First-principles data

hydroxylated α-cristobalite SiO2(101) (single silanols, 4.9 OH/nm²), surface O atom (bonded to Si, and to Hf of the adsorbate; 0.3 Å below the adsorbate-free surface's top heavy atom) beside the adsorbed product of the step O-Hf(NEtMe)3* + MeOH → O-Hf(NEtMe)2(OMe)* + HNEtMe (earlier: Hf(NEtMe)4 binds at O-H and loses NEtMe as HNEtMe), at a coverage of 0.61/nm²; r²SCAN ΔSCF on r²SCAN+rVV10 geometries (remark: its lab check passed, but had no case like this; the product may have lower forms); core-level O 1s binding energy (from the vacuum level of the adsorbate-free surface, calibrated to one measured line) 536.35 eV; core-level O 1s binding-energy shift (relative to the substrate's own line) -1.62 eV; initial-state part of the O 1s shift (relative to the substrate's own line) -0.97 eV; final-state (screening) part of the O 1s shift (relative to the substrate's own line) -0.65 eV
hydroxylated monoclinic HfO2(-111), with 2.3 terminal OH and 2.3 bridging OH per nm², O atom (in C4H10O3P; bonded to P, and to Hf of the surface; one of 2 alike) of reacted BuPO3H2 (split into C4H10O3P (on Hf) and H (on O)), coverage 0.76 per nm²; r²SCAN ΔSCF on r²SCAN+rVV10 geometries (remark: its lab check passed, but had no case like this; other products may be lower); core-level O 1s binding energy (from the vacuum level of the adsorbate-free surface, calibrated to one measured line) 536.34 eV; core-level O 1s binding-energy shift (relative to the substrate's own line) 1.13 eV; initial-state part of the O 1s shift (relative to the substrate's own line) 0.12 eV; final-state (screening) part of the O 1s shift (relative to the substrate's own line) 1.01 eV